Simulation summary

crystal & case & theory & remark & in-plane rigid-layer mode frequency [cm-1] & ω$_{LBM}$ (rigid layers) [cm-1] \\
\hline
a bilayer of BiTeI (I-Bi-Te from the bottom) on BiTeI (Te-Bi-I from the bottom) in AbC AbC stacking & sites lettered from the bottom, anions in capitals & rev-vdW-DF2 & not checked against measurements & 10.8 & 20.9 \\
AA-stacked bilayer 1T-GeI$_{2}$ & sites labeled bottom to top, uppercase for anions and lowercase for cations & optB86b-vdW & not checked against measurements & 12.9 & 24.5 \\